PBEsol gives Si: silicon with 2 B added and 3 Si removed, in charge state −2, structure 3c2d42 an energy referenced to the starting point of -0.28 eV.
PBEsol predicts that HfO2: monoclinic HfO2 with 1 N and 1 O added, in charge state −1, structure c2ba30 has an energy referenced to the starting point of -0.44 eV.